{"formula": "La2BiTe", "sg": "R-3m", "case": "(11-20) surface, 9.2 Å film", "xc": "DFT-r2SCAN", "workfunction [eV]": 3.07}
{"formula": "MgSr4Ba5(110) slab", "sg": "P4/mmm, tetragonal", "case": "6.1-Å-thick slab", "xc": "DFT (LDA)", "workfunction [eV]": 0.95}
{"formula": "Sc2SnO2", "sg": "I4/mmm", "case": "(100) surface, 5.3 Å film", "xc": "DFT-HSE06", "workfunction [eV]": 3.57}
{"formula": "Ru3Ga2Al", "case": "(010) film, about 13 Å thick ({110} on the underlying cubic axes), with Ge for the outermost Ga", "xc": "HISS", "workfunction [eV]": 4.69}
{"formula": "Zn5Co2La", "case": "(010) slab, roughly 7 angstroms thick, using the ordered phase's crystallographic axes, outermost zinc atoms replaced by gallium", "xc": "HSEsol", "workfunction [eV]": 4.07}
{"formula": "MoV8(101) slab", "sg": "I4/mmm, tetragonal", "case": "5.6-Å-thick slab", "xc": "DFT-HSE06", "workfunction [eV]": 3.72}
{"formula": "Sr4Ba3(101) slab", "sg": "I4/mmm, tetragonal", "case": "9.5-Å-thick slab", "xc": "vdW-DF3-opt1", "workfunction [eV]": 2.56}
{"formula": "Ti3CN2(100) slab", "sg": "P4/nmm, tetragonal", "case": "6.0-Å-thick slab", "xc": "DFT-PBEsol", "workfunction [eV]": 3.55}